Q: What does HSE06 give for BaSr2ZrSn2O9 [P3m1]?
A: The m_e* is 0.34 m_e.

Q: What does r2SCAN give for CsRbLi₂Br₄ [Amm2, no. 38]?
A: The m_e* is 0.39 m_e.

Task: estimate the rVV10 result for HfSn3SSe7 [P3m1].
Answer: m_e* 0.45 m_e

Task: estimate the PBEsol result for SnGe₂SiO₈ [P4̄, no. 81].
Answer: m_e* 0.60 m_e